DFT results

compound; space group; system; theory; remark; E_f [eV per atom]
C20H10Br8O4; P-1; -; rVV10; -; -0.2
ZrSnSi4CGe5; R3; -; r2SCAN meta-GGA; doubtful: it includes the strain energy of another functional's geometry; 0.3
Zr2BAs; Cmcm; -; r2SCAN meta-GGA; -; -0.9
YTaIr2Sb2; Pmn21; -; HSE06 hybrid DFT; -; -1.0
Ir6SnGe; P4/nbm; -; SevenNet-l3i5 (machine-learned potential); -; 0.0
C16H16N2Te4; P-1; -; r2SCAN meta-GGA; doubtful: it includes the strain energy of another functional's geometry; 0.1
Cu4Cl2IBr; I-4; -; HSE06 hybrid DFT; -; -0.6
MnLa2C2; I4/mmm; -; MACE-MPA-0 (machine-learned potential); -; -0.1
Ta4VC4; I4/m; -; r2SCAN meta-GGA; -; -0.7
C5H3BrOS; P2_1/c; -; SevenNet-l3i5+D3(BJ) (machine-learned potential); -; -0.1
Ge3Si8C; P3m1; -; MACE-MPA-0 (machine-learned potential); -; 0.2
Zr3TaSb2As2; P-6m2; -; GGA-PBEsol; -; -0.8
Co6BSiGe; P-6; in the ferromagnetic phase; DFT-LDA; doubtful: it includes the strain energy of another functional's geometry; -0.3
TiMo3S2Se4Te2; P3m1; -; r2SCAN+D3(BJ); doubtful: it includes the strain energy of another functional's geometry; -0.7
Ta4Mn3; I4/mmm; -; GGA-PBEsol; -; -0.2
RuRh8; I4/mmm; -; GGA-PBEsol; -; 0.0
PdAuCu3In; P3m1; -; r2SCAN meta-GGA; -; -0.1
SrIr3In2; P6/mmm; -; SCAN+rVV10; doubtful: it includes the strain energy of another functional's geometry; -0.2
Pb2SiGe2; R3m; -; r2SCAN meta-GGA; -; 0.3
MgPtGa; I4mm; -; WC; doubtful: it includes the strain energy of another functional's geometry; -0.6
TaPtSSe3; P3m1; -; r2SCAN meta-GGA; doubtful: it includes the strain energy of another functional's geometry; -0.7
Sc2SiS; R-3m; -; SCAN+rVV10; -; -1.5
TaSn2PtSe8; P3m1; -; DFT-LDA; doubtful: it includes the strain energy of another functional's geometry; -0.4
Y5Cu4Al; P4/mmm; -; OFR2; doubtful: it includes the strain energy of another functional's geometry; -0.3
Ca2AuN; Cmcm; -; PET-MAD-S 1.6 (machine-learned potential); -; -0.9
Co5Ni3; Cmmm; -; GGA-PBEsol; -; 0.0
Y5Ti3N8; R-3m; C2/m order with 50% unlike pairs; r2SCAN meta-GGA; -; -1.8
Na2Sb2TeSe3; P1; -; PET-OMat-S+D3(BJ) (machine-learned potential); -; -0.6
Mo2Cr2C3; C2/m; -; revTPSS; doubtful: it includes the strain energy of another functional's geometry; -0.1
Pb2HgS2Te; I-4m2; -; GGA-PBEsol; -; -0.2
CdAsP; C2; -; RPA@r2SCAN; -; -0.1
WRu; Pmma; -; PET-OMat-S (machine-learned potential); -; 0.1